2H-MoTe2 (P63/mmc) containing 1.6×10²¹ cm⁻³ substitutional Se_Te defects (6.25% of Te sites), bulk layered host at its undoped r2SCAN+rVV10 lattice constants, regularly spaced neutral dopants, without spin-orbit effects; HSE06 on r²SCAN+rVV10 geometries (remark: not checked against measurements); number of free carriers per dopant in the host's bands: 0.00; computed band gap of the undoped host: 1.181 eV; computed gap between the doped cell's filled and empty bands (at the sampled k-points): 1.176 eV
Si3Ge (P-4m2) with a substitutional O concentration of 7.5×10²⁰/cm³ (2.08% of Si lattice sites), ordered alloy, charge-neutral dopants repeated periodically, Si_2Ge_2-coordinated site, cell at the pristine-host r2SCAN lattice, site symmetry mm2 (C2v), spin-orbit omitted; TASK on r²SCAN geometries (remark: not checked against measurements; one dopant per cell can't show mixed charge states); number of free carriers per dopant in the host's bands: 0.00
GaN:Y (P63mc, [Y] = 2.7×10²¹ cm⁻³, 6.25% of Ga sites), periodically doped with neutral impurities, r2SCAN cell parameters from before doping, excluding SOC; r2SCAN meta-GGA (remark: not checked against measurements); number of free carriers per dopant in the host's bands: 0.00
InGaZnO4 (space group R3m) doped with 1.4×10²¹ cm⁻³ V on 11.1% of the Ga sites, crystal with separate Ga and Zn layers, neutral dopants in a periodic supercell, undoped r2SCAN lattice parameters, Cs site symmetry, without SOC; TASK on r²SCAN geometries (remark: not checked against measurements; another form is close in energy, and other methods may prefer it; one dopant per cell can't show mixed charge states); number of free carriers per dopant in the host's bands: 0.00